Calculated properties

At the HSE06 ΔSCF on r²SCAN geometries level, an O atom (neighbours Ga at 1.84 Å (which has 4 O), Zn at 2.00 Å (4 O), In at 2.11 Å (5 O)) in InGaZnO4 quenched into the amorphous state at 270 K ps⁻¹ (quenched, defect-free, sample ID 1) (remark: not checked against measurements; a learned potential made the glass) shows an O 1s core-level binding energy shift relative to the O average in the defect-free film of -0.42 eV.